formula & method & remark & activation barrier with respect to the separately adsorbed reactants [eV] \\
\hline
the reaction Al(CH3)* + H* → Al* + CH4* on Ru(10-11) & rev-vdW-DF2 & this method missed its lab check; a lower path, on which other bonds change too, may exist & 1.72 \\
reaction Mo(CH2CHCH2)Cp(CO)2* + O* → Mo(CH2CCH2)Cp(CO)2* + OH* on Mo(321) & optB88-vdW//rev-vdW-DF2 & the same calculation in rev-vdW-DF2 missed its lab check; the barrier may be far too high, as the path may not begin at the reactant's lowest pose; only an estimate, as no saddle converged & 1.72 \\